* Rh2WO6 (space group P42/mnm), (001) surface, 18.0 Å film: r²SCAN+SOC surface formation energy 1.64 J/m^2
* SrMg₅In₂ (010) (space group Immm), 4.3 Å thin film: r2SCAN surface formation energy 0.68 J/m^2
* BaCa₃Pd (101̄0) (space group P6₃/mmc), 21.1 Å thin film: r²SCAN+SOC (remark: doubtful: it includes the strain energy of another functional's geometry) surface formation energy 0.39 J/m^2
* Ba2LuWO6 (space group Fm-3m), (110) surface, 8.8 Å film: PBEsol surface formation energy 1.28 J/m^2
* Ba4Mg3 (space group I4/mmm), (101) surface, 12.5 Å film: LDA (remark: doubtful: it includes the strain energy of another functional's geometry) surface formation energy 0.75 J/m^2
* WCu₄Al₃ (110) (space group P4/mmm), 7.8 Å thin film: HSEsol (remark: doubtful: it includes the strain energy of another functional's geometry) surface formation energy 1.44 J/m^2
* CaY2Cu6 (space group P6/mmm), (10-10) surface, 12.5 Å film: SG4 (remark: doubtful: it includes the strain energy of another functional's geometry) surface formation energy 1.43 J/m^2
* Co₄Ni (100) (space group C2/m), 10.6 Å thin film: PBEsol surface formation energy 2.83 J/m^2